Calculations on Pb5GeTe6 (space group C2/m) with PBEsol yield a calculated smallest direct gap of 0.564 eV.

Calculations on the Ti-Cu-Ga-Al compound TiCuGaAl (space group Pmmm) (constrained to the HfCuGaAl lattice) with PBEsol yield a density of states within about 0.2 eV of the Fermi level of 0.478 states/eV per atom, a mean Fermi velocity of 4.456 10⁵ m/s, a Drude plasma energy (mean over directions) of 4.373 eV and a resistivity times mean free path, ρλ (mean over directions) of 14.20 10⁻¹⁶ Ω m².

Calculations on barium rhodium silicide (BaRhSi3) (space group I4mm) with HISS+SOC yield a calculated band gap of 0.0 eV.

Calculations on Cd4SSeTe2 (space group R3m) (-0.5% equibiaxial strain in (0001)) with PBEsol (remark: without LO-TO splitting) yield a top optical phonon of 265 cm-1.